First-principles data

rev-vdW-DF2 run on SiCl4 on the Si-terminated RhSi(011) surface (MnP type, axes b < a < c) with a precoverage of 10.1 F per nm², in-plane cell area 1.58 nm² (remark: the surface itself rearranges; the layer rearranges into a lower form than its reference; the layer has a lower arrangement that the search missed; may include a further rebuilding of the surface) finished: longest intra-adsorbate Cl-Si bond length = 2.09 Å
rev-vdW-DF2 run on Si2Cl6 on Si-terminated TaSi2(10-12) with 2.6 preadsorbed N(CH3)2 per nm², in-plane cell area 1.53 nm² finished: longest intra-adsorbate Cl-Si bond length = 2.06 Å, intra-adsorbate Si–Si bond length = 2.35 Å